First-principles data

r²SCAN run on V5Rh4Pd in P4/mmm finished: avg. Bader vol. (V) = 10.1 Å3, avg. Bader vol. (Rh) = 17.0 Å3, avg. Bader vol. (Pd) = 17.6 Å3
r²SCAN run on CaFe₂Ga in Pmma, no. 51 finished: avg. Bader vol. (Ca) = 14.3 Å3, avg. Bader vol. (Fe) = 15.4 Å3, avg. Bader vol. (Ga) = 26.7 Å3
r2SCAN+rVV10 run on vanadyl phosphate in C2/m, no. 12 finished: avg. Bader vol. (V) = 6.6 Å3, avg. Bader vol. (P) = 2.7 Å3, avg. Bader vol. (O) = 14.2 Å3
r²SCAN run on Y3ScS6 in Pnnm finished: avg. Bader vol. (Y) = 14.3 Å3, avg. Bader vol. (Sc) = 9.9 Å3, avg. Bader vol. (S) = 26.2 Å3
r2SCAN+rVV10 run on Na₂TeBr₆ in R-3, no. 148 finished: avg. Bader vol. (Na) = 9.5 Å3, avg. Bader vol. (Te) = 19.7 Å3, avg. Bader vol. (Br) = 39.1 Å3
r2SCAN+U run on NaBaCrF6 in P312 finished: avg. Bader vol. (Na) = 7.8 Å3, avg. Bader vol. (Ba) = 26.5 Å3, avg. Bader vol. (Cr) = 7.5 Å3, avg. Bader vol. (F) = 16.7 Å3
r²SCAN run on Pd15AuIn4 in P4/mmm finished: avg. Bader vol. (Pd) = 16.1 Å3, avg. Bader vol. (Au) = 17.4 Å3, avg. Bader vol. (In) = 14.5 Å3
r2SCAN+rVV10 run on Tl₆In₃Br₁₄ in P3, no. 143 finished: avg. Bader vol. (Tl) = 31.4 Å3, avg. Bader vol. (In) = 19.2 Å3, avg. Bader vol. (Br) = 38.0 Å3
r²SCAN run on SrPt₆Ga₁₂ in R-3m, no. 166 finished: avg. Bader vol. (Sr) = 19.9 Å3, avg. Bader vol. (Pt) = 22.2 Å3, avg. Bader vol. (Ga) = 14.6 Å3
r2SCAN+rVV10 run on SmH2Br in R-3m finished: avg. Bader vol. (Sm) = 16.7 Å3, avg. Bader vol. (H) = 8.0 Å3, avg. Bader vol. (Br) = 33.5 Å3
r2SCAN+rVV10 run on VBi in Pmma, no. 51 finished: avg. Bader vol. (V) = 13.4 Å3, avg. Bader vol. (Bi) = 32.4 Å3
r²SCAN run on MgTi₂Pt₄Zn in R-3m, no. 166 finished: avg. Bader vol. (Mg) = 5.0 Å3, avg. Bader vol. (Ti) = 9.2 Å3, avg. Bader vol. (Pt) = 22.0 Å3, avg. Bader vol. (Zn) = 10.9 Å3
r²SCAN run on Pd₆AgSn in P4/mmm, no. 123 finished: avg. Bader vol. (Pd) = 15.9 Å3, avg. Bader vol. (Ag) = 15.3 Å3, avg. Bader vol. (Sn) = 15.1 Å3
r²SCAN run on Sc₄RhZn in F-43m, no. 216 finished: avg. Bader vol. (Sc) = 14.6 Å3, avg. Bader vol. (Rh) = 32.2 Å3, avg. Bader vol. (Zn) = 27.5 Å3
r²SCAN run on La₂YSi₂ in P4/mbm, no. 127 finished: avg. Bader vol. (La) = 25.6 Å3, avg. Bader vol. (Y) = 24.0 Å3, avg. Bader vol. (Si) = 30.1 Å3
r²SCAN run on orthorhombic perovskite lanthanum yttrium oxide finished: avg. Bader vol. (La) = 19.1 Å3, avg. Bader vol. (Y) = 12.1 Å3, avg. Bader vol. (O) = 15.1 Å3
r²SCAN run on BaAl₄As₂O₁₂ in I4/m, no. 87 finished: avg. Bader vol. (Ba) = 23.7 Å3, avg. Bader vol. (Al) = 3.2 Å3, avg. Bader vol. (As) = 5.8 Å3, avg. Bader vol. (O) = 12.4 Å3
r²SCAN run on MgPd₈As₂ in Cm, no. 8 finished: avg. Bader vol. (Mg) = 5.8 Å3, avg. Bader vol. (Pd) = 17.1 Å3, avg. Bader vol. (As) = 14.2 Å3
r²SCAN run on Ni5Pt in P4/mmm finished: avg. Bader vol. (Ni) = 10.7 Å3, avg. Bader vol. (Pt) = 15.5 Å3
r²SCAN run on CeCr₂IO₈ in Cmmm, no. 65 finished: avg. Bader vol. (Ce) = 15.2 Å3, avg. Bader vol. (Cr) = 8.3 Å3, avg. Bader vol. (I) = 10.8 Å3, avg. Bader vol. (O) = 12.5 Å3
r²SCAN run on Cr₃Ga in Pm-3n, no. 223 finished: avg. Bader vol. (Cr) = 13.3 Å3, avg. Bader vol. (Ga) = 17.4 Å3
r²SCAN run on Ni₁₂Cu₂Si₇ in P-6, no. 174 finished: avg. Bader vol. (Ni) = 10.9 Å3, avg. Bader vol. (Cu) = 11.2 Å3, avg. Bader vol. (Si) = 10.9 Å3
r²SCAN run on Na₂BiNpO₆ in P2₁/c, no. 14 finished: avg. Bader vol. (Na) = 8.6 Å3, avg. Bader vol. (Bi) = 17.5 Å3, avg. Bader vol. (Np) = 13.3 Å3, avg. Bader vol. (O) = 15.5 Å3
r²SCAN run on Ba₂PdPt₂ in Immm, no. 71 finished: avg. Bader vol. (Ba) = 25.3 Å3, avg. Bader vol. (Pd) = 24.1 Å3, avg. Bader vol. (Pt) = 25.7 Å3